DFT results

formula  symmetry  theory  mean Bader basin volume V_Bader of Sr [Å³]  mean Bader basin volume V_Bader of Pt [Å³]  mean Bader basin volume V_Bader of Sb [Å³]  mean Bader basin volume V_Bader of N [Å³]
tetragonal Sr2PtSbN  P4/mmm  r2SCAN+rVV10  19.0  26.7  42.9  13.4